Calculated properties

formula & space group & system & theory & remark & result \\
\hline
Bi1 Sb1 Sn1 Te4 & - & 2D slab & WC & - & ionization potential (IP) 5.02 eV \\
Bi1 Sb3 Se4 Te2 & R3m & - & DFT-LDA & doubtful: the gap is so narrow that the bands may be inverted & hole effective mass (harmonic mean over directions) 0.126 m₀ \\